Simulation summary

compound; system; theory; remark; result
the aqueous cleavage of the Si-N bond of Si(OH)3-NHSiH3 (a cluster model of silicon nitride) by HF; 1 further explicit water, etchant at 1 mol/L, associative path; LC-ωPBE-D3(BJ)/SMD//B3LYP-D4; "this method missed its lab check; ωB97M-V's Si-N barriers are far below those from measured etch rates"; "Gibbs free energy barrier at 25 °C (largest rise from the reactants or any preceding minimum) 63.3 kJ/mol; log₁₀(k_TST/s⁻¹) per bond (25 °C, [etchant] = 1 M) 1.7"
the aqueous cleavage of the In-O bond of In(OH)2(H2O)-OIn(OH)2(H2O) (a cluster model of In2O3) by OH⁻; 3 further explicit waters, etchant at 1 mol/L, hydrolysis; ωB97M-V/SMD//B3LYP-D4; "this method missed its lab check; the metal has fewer neighbors than in many solids, so may react far more easily than its film; the metal may hold too few waters; ωB97M-V's barriers on metals are below measured ones; forms with a further bridge, which can be much lower, were left out"; "Gibbs free energy barrier at 25 °C (largest rise from the reactants or any preceding minimum) 32.7 kJ/mol; log₁₀(k_TST/s⁻¹) per bond (25 °C, [etchant] = 1 M) 7.1"
Si–Ge bond oxidation reaction between SiH(GeH3)2-GeH3 (cluster representation of SiGe) and the aqueous H2O2/NH3 system; 3 further explicit waters, etchant at 1 mol/L, its parts already together, multistep oxidation; ωB97M-V/C-PCM//B3LYP-D4; "this method missed its lab check; ωB97M-V's barriers for Ge and SiGe are far above those from measured etch rates"; "Gibbs free energy barrier at 25 °C (largest rise from the reactants or any preceding minimum) 83.0 kJ/mol; log10 of the Eyring rate constant per bond (s⁻¹) at 25 °C and 1 M preassociated etchant -1.8"
aqueous cleavage of the Si-Si bond of SiH2-SiH2 in the ring SiH2(SiH2)4 (a cluster model of amorphous silicon) by water; 3 further explicit waters, in pure water, direct path with no adduct; ωB97M-V/C-PCM//B3LYP-D4; this method missed its lab check; "Gibbs free energy barrier at 25 °C (largest rise from the reactants or any preceding minimum) 128.0 kJ/mol; log10 of the Eyring rate constant per bond (s⁻¹) in pure water at 25 °C -9.6"
solution-phase Si-Si bond oxidation of SiH2(SiH3)-SiH3 (Si cluster model, oxidizer: H2O2, solvent: water); 2 further explicit waters, etchant at 1 mol/L, multistep oxidation; ωB97M-V/SMD//B3LYP-D4; this method missed its lab check; "Gibbs free energy barrier at 25 °C (largest rise from the reactants or any preceding minimum) 118.5 kJ/mol; log₁₀(k_TST/s⁻¹) per bond (25 °C, [etchant] = 1 M) -8.0; common logarithm of the per-bond second-order rate constant k_2 in L mol⁻¹ s⁻¹ (Eyring theory, 25 °C, infinite dilution) -8.0"
splitting of Ge(OH)3-OSiH3 (model cluster for the oxide of SiGe) at its Ge–O bond with HF2⁻ as the etchant in aqueous medium; 1 further explicit water, etchant at 1 mol/L, associative path; ωB97M-V/SMD//B3LYP-D4; "this method missed its lab check; with so few waters the barrier may be far off"; "Gibbs free energy barrier at 25 °C (largest rise from the reactants or any preceding minimum) 21.2 kJ/mol; log₁₀(k_TST/s⁻¹) per bond (25 °C, [etchant] = 1 M) 9.1; common logarithm of the per-bond second-order rate constant k_2 in L mol⁻¹ s⁻¹ (Eyring theory, 25 °C, infinite dilution) 9.1"
H3PO4-promoted Si–N hydrolysis of the silicon nitride model cluster SiF3-NHSi(NH2)3 in water; 3 further explicit waters, etchant at 1 mol/L, an alternative to the lowest path found, associative path; ωB97M-V/C-PCM//B3LYP-D4; "this method missed its lab check; ωB97M-V's Si-N barriers are far below those from measured etch rates"; Gibbs free energy barrier at 25 °C (largest rise from the reactants or any preceding minimum) 28.0 kJ/mol
aqueous reaction Si(NHSiH3)(NH2)2-NH2 + HF + HCl (Si–N cleavage, silicon nitride cluster model); 3 further explicit waters, etchant at 1 mol/L, its parts already together, an alternative to the lowest path found, associative path; LC-ωPBE-D3(BJ)/SMD//B3LYP-D4; "this method missed its lab check; ωB97M-V's Si-N barriers are far below those from measured etch rates"; Gibbs free energy barrier at 25 °C (largest rise from the reactants or any preceding minimum) 36.2 kJ/mol
Si–O bond cleavage in Si(OSiH3)2(OCH3)-OSiH3 (a cluster model of SiO2) by H3PO4 in aqueous solution; 3 further explicit waters, etchant at 1 mol/L, an alternative to the lowest path found, associative path; ωB97M-V/C-PCM//B3LYP-D4; this method missed its lab check; Gibbs free energy barrier at 25 °C (largest rise from the reactants or any preceding minimum) 71.9 kJ/mol
aqueous cleavage of the Ge-N bond of Ge(OH)3-NHGeH3 (a cluster model of germanium oxynitride) by H2O2 (keeping its O-O bond); 3 further explicit waters, etchant at 1 mol/L, an alternative to the lowest path found, associative path; ωB97M-V/SMD//B3LYP-D4; this method missed its lab check; Gibbs free energy barrier at 25 °C (largest rise from the reactants or any preceding minimum) 64.7 kJ/mol
wet-etch step in which water cleaves the Ti-O bond of TiF3-OSi(OH)3 (cluster model of Ti silicate); 3 further explicit waters, in pure water, hydrolysis; LC-ωPBE-D3(BJ)/SMD//B3LYP-D4; "this method missed its lab check; rough, as its top isn't a saddle; the metal has fewer neighbors than in many solids, so may react far more easily than its film; the metal may hold too few waters; ωB97M-V's barriers on metals are below measured ones; forms with a further bridge, which can be much lower, were left out"; "Gibbs free energy barrier at 25 °C (largest rise from the reactants or any preceding minimum) 35.6 kJ/mol; log10 of the Eyring rate constant per bond (s⁻¹) in pure water at 25 °C 6.6"
oxidative attack of HO2⁻ on the Si-C bond of Si(OH)F2-CH3 (a low-k organosilicate cluster model) in aqueous solution; 3 further explicit waters, etchant at 1 mol/L, multistep oxidation; r2SCAN-D4/SMD//B3LYP-D4; this method missed its lab check; "Gibbs free energy barrier at 25 °C (largest rise from the reactants or any preceding minimum) 56.0 kJ/mol; log₁₀(k_TST/s⁻¹) per bond (25 °C, [etchant] = 1 M) 3.0"
reaction in which H2O2 in water oxidizes the germanium–selenium bond of the GeSe model cluster GeH2(OH)-SeGeH3; 3 further explicit waters, etchant at 1 mol/L, a second alternative to the lowest path found, multistep oxidation; LC-ωPBE-D3(BJ)/SMD//B3LYP-D4; this method missed its lab check; Gibbs free energy barrier at 25 °C (largest rise from the reactants or any preceding minimum) 171.6 kJ/mol
the aqueous cleavage of the Sn-O bond of Sn(OH)F2-OSn(OH)3 (a cluster model of SnO2) by water; 3 further explicit waters, in pure water, hydrolysis; LC-ωPBE-D3(BJ)/SMD//B3LYP-D4; "this method missed its lab check; the metal has fewer neighbors than in many solids, so may react far more easily than its film; the metal may hold too few waters; ωB97M-V's barriers on metals are below measured ones; forms with a further bridge, which can be much lower, were left out"; "Gibbs free energy barrier at 25 °C (largest rise from the reactants or any preceding minimum) 53.0 kJ/mol; log10 of the Eyring rate constant per bond (s⁻¹) in pure water at 25 °C 3.5"
Ge–Ge bond cleavage by water in the Ge cluster model Ge(GeH3)(OH)2-GeH3 in the aqueous phase; 4 further explicit waters, in pure water, associative path; ωB97M-V/SMD//B3LYP-D4; "this method missed its lab check; ωB97M-V's barriers for Ge and SiGe are far above those from measured etch rates"; "Gibbs free energy barrier at 25 °C (largest rise from the reactants or any preceding minimum) 134.1 kJ/mol; log10 of the Eyring rate constant per bond (s⁻¹) in pure water at 25 °C -10.7"
SiH(SiH3)F-SiH3 silicon model cluster with its Si-Si bond oxidized by H2O2 + F⁻ in aqueous solution; 3 further explicit waters, etchant at 1 mol/L, its parts already together, multistep oxidation; DLPNO-CCSD(T)/CBS//B3LYP-D4 plus ωB97M-V/SMD solvation; this method missed its lab check; "ΔG‡ at 25 °C (maximum rise in G from the reactants or any prior on- or off-path minimum) 43.4 kJ/mol; log10 of the Eyring rate constant per bond (s⁻¹) at 25 °C and 1 M preassociated etchant 5.2"
GeH2(SiH3)–SiH3 + H2O (aqueous Ge–Si cleavage, SiGe cluster model); 2 further explicit waters, in pure water, direct path with no adduct; LC-ωPBE-D3(BJ)/SMD//B3LYP-D4; "this method missed its lab check; ωB97M-V's barriers for Ge and SiGe are far above those from measured etch rates"; "Gibbs free energy barrier at 25 °C (largest rise from the reactants or any preceding minimum) 224.0 kJ/mol; log10 of the Eyring rate constant per bond (s⁻¹) in pure water at 25 °C -26.4"
Ti–O bond cleavage in Ti(OH)2F-OTi(OH)3 (a cluster model of TiO2) by HCl in aqueous solution; 3 further explicit waters, etchant at 1 mol/L, its parts already together, a path on which the metal first binds the new group; LC-ωPBE-D3(BJ)/SMD//B3LYP-D4; "this method missed its lab check; a lower path may exist; the metal has fewer neighbors than in many solids, so may react far more easily than its film; the metal may hold too few waters; ωB97M-V's barriers on metals are below measured ones; forms with a further bridge, which can be much lower, were left out"; "Gibbs free energy barrier at 25 °C (largest rise from the reactants or any preceding minimum) 47.2 kJ/mol; log10 of the Eyring rate constant per bond (s⁻¹) at 25 °C and 1 M preassociated etchant 4.5"
aqueous Si–N cleavage in a silicon nitride cluster model (ring SiF2NH(SiH2NH), site SiF2-NH, etchant H3PO4); 3 further explicit waters, etchant at 1 mol/L, an alternative to the lowest path found, associative path; PBE0-D3(BJ)/SMD//B3LYP-D4; "this method missed its lab check; ωB97M-V's Si-N barriers are far below those from measured etch rates"; Gibbs free energy barrier at 25 °C (largest rise from the reactants or any preceding minimum) 32.9 kJ/mol
hydrolysis of the Si-Si bond in SiH2(SiH3)-SiH3 (a cluster model of silicon) in aqueous solution; 2 further explicit waters, in pure water, an alternative to the lowest path found, direct path with no adduct; ωB97M-V/C-PCM//B3LYP-D4; "this method missed its lab check; rough, as a constrained structure stands in for a saddle"; Gibbs free energy barrier at 25 °C (largest rise from the reactants or any preceding minimum) 170.7 kJ/mol
Ge–Ge oxidation by H2SO5(aq) in the GeH(OH)2-GeH3 cluster model of Ge; 3 further explicit waters, etchant at 1 mol/L, its parts already together, multistep oxidation; ωB97M-V/SMD//B3LYP-D4; "this method missed its lab check; B3LYP-D4 and ωB97M-V disagree, so the saddle may be misplaced; probably too high, as this functional overestimates saddles with a long O-O bond; ωB97M-V's barriers for Ge and SiGe are far above those from measured etch rates"; "Gibbs free energy barrier at 25 °C (largest rise from the reactants or any preceding minimum) 98.9 kJ/mol; log10 of the Eyring rate constant per bond (s⁻¹) at 25 °C and 1 M preassociated etchant -4.5"
Si–N bond cleavage in SiF3-N(CH3)SiH3 (a cluster model of SiCN) by H3PO4 in aqueous solution; 3 further explicit waters, etchant at 1 mol/L, an alternative to the lowest path found, associative path; r2SCAN-D4/SMD//B3LYP-D4; "this method missed its lab check; rough, as a constrained structure stands in for a saddle; ωB97M-V's Si-N barriers are far below those from measured etch rates"; Gibbs free energy barrier at 25 °C (largest rise from the reactants or any preceding minimum) 43.2 kJ/mol
aqueous H2F3⁻ cleavage of the Si-O bond of Si(OH)2-O in a Si(OH)2O(SiH2O)3 ring cluster for SiO2; 3 further explicit waters, etchant at 1 mol/L, associative path; r2SCAN-D4/SMD//B3LYP-D4; this method missed its lab check; "Gibbs free energy barrier at 25 °C (largest rise from the reactants or any preceding minimum) 31.1 kJ/mol; log₁₀(k_TST/s⁻¹) per bond (25 °C, [etchant] = 1 M) 7.3"
Si–Si oxidation reaction between the HO2⁻ anion and the SiH2(OH)–SiF3 molecular cluster model of silicon in water; 3 further explicit waters, etchant at 1 mol/L, multistep oxidation; ωB97M-V/SMD//B3LYP-D4; "this method missed its lab check; counts from a minimum that may not be reached"; "ΔG‡ at 25 °C (maximum rise in G from the reactants or any prior on- or off-path minimum) 65.1 kJ/mol; log₁₀(k_TST/s⁻¹) per bond (25 °C, [etchant] = 1 M) 1.4"
H2SO5 oxidation of the Si–H bond of the Si model cluster Si(SiH3)(OH)2–H in water; 3 further explicit waters, etchant at 1 mol/L, its parts already together, multistep oxidation; LC-ωPBE-D3(BJ)/SMD//B3LYP-D4; this method missed its lab check; "Gibbs free energy barrier at 25 °C (largest rise from the reactants or any preceding minimum) 107.8 kJ/mol; log10 of the Eyring rate constant per bond (s⁻¹) at 25 °C and 1 M preassociated etchant -6.1"
reaction SiH(SiH3)2-SiH3 + OH⁻ (Si-Si cleavage, aqueous, Si cluster model); 1 further explicit water, etchant at 1 mol/L, associative path; PBE0-D3(BJ)/SMD//B3LYP-D4; "this method missed its lab check; with so few waters the barrier may be far off"; "Gibbs free energy barrier at 25 °C (largest rise from the reactants or any preceding minimum) 38.6 kJ/mol; log₁₀(k_TST/s⁻¹) per bond (25 °C, [etchant] = 1 M) 6.0"
the aqueous cleavage of the Si-O bond of Si(OH)3-OB(OH)2 (a cluster model of borosilicate glass) by OH⁻ with N(CH3)4⁺; 3 further explicit waters, etchant at 1 mol/L, its parts already together, associative path; PBE0-D3(BJ)/SMD//B3LYP-D4; this method missed its lab check; "Gibbs free energy barrier at 25 °C (largest rise from the reactants or any preceding minimum) 59.4 kJ/mol; log10 of the Eyring rate constant per bond (s⁻¹) at 25 °C and 1 M preassociated etchant 2.4"
reaction in which H2O2 in water oxidizes the indium–arsenic bond of the InAs model cluster In(OH)2(H2O)-AsH2; 1 further explicit water, etchant at 1 mol/L, multistep oxidation; r2SCAN-D4/SMD//B3LYP-D4; "this method missed its lab check; the metal has fewer neighbors than in many solids, so may react far more easily than its film; the metal may hold too few waters; ωB97M-V's barriers on metals are below measured ones"; "Gibbs free energy barrier at 25 °C (largest rise from the reactants or any preceding minimum) 73.3 kJ/mol; log₁₀(k_TST/s⁻¹) per bond (25 °C, [etchant] = 1 M) -0.1"
aqueous cleavage of the Si-C bond of SiF3-CH2SiH3 (a cluster model of SiC or SiCO) by F⁻ with NH4⁺; 3 further explicit waters, etchant at 1 mol/L, its parts already together, associative path; LC-ωPBE-D3(BJ)/SMD//B3LYP-D4; this method missed its lab check; "ΔG‡ at 25 °C (maximum rise in G from the reactants or any prior on- or off-path minimum) 119.4 kJ/mol; log10 of the Eyring rate constant per bond (s⁻¹) at 25 °C and 1 M preassociated etchant -8.1"
the aqueous cleavage of the Si-N bond of Si(NHSiH3)F2-NHSiH3 (a cluster model of silicon nitride) by water (helped by NH3); 3 further explicit waters, etchant at 1 mol/L, an alternative to the lowest path found, associative path; ωB97M-V/SMD//B3LYP-D4; "this method missed its lab check; ωB97M-V's Si-N barriers are far below those from measured etch rates"; Gibbs free energy barrier at 25 °C (largest rise from the reactants or any preceding minimum) 37.3 kJ/mol
aqueous-phase hydrolysis of the Si-O linkage by H3O⁺ in the Si(OH)3-OSiH3 cluster representing SiO2; 6 further explicit waters, etchant at 1 mol/L, associative path; LC-ωPBE-D3(BJ)/SMD//B3LYP-D4; "this method missed its lab check; probably too high, as the hydronium must stay beside the bond"; "Gibbs free energy barrier at 25 °C (largest rise from the reactants or any preceding minimum) 72.3 kJ/mol; log₁₀(k_TST/s⁻¹) per bond (25 °C, [etchant] = 1 M) 0.1"
the aqueous oxidation of the Si-Si bond of Si(OH)2-Si on an edge of a ten-atom cage cut from silicon and capped with H, as on a (100) face (a cluster model of silicon) by H2O2 with HCl; 3 further explicit waters, etchant at 1 mol/L, its parts already together, multistep oxidation; LC-ωPBE-D3(BJ)/SMD//B3LYP-D4; this method missed its lab check; "Gibbs free energy barrier at 25 °C (largest rise from the reactants or any preceding minimum) 115.8 kJ/mol; log10 of the Eyring rate constant per bond (s⁻¹) at 25 °C and 1 M preassociated etchant -7.5"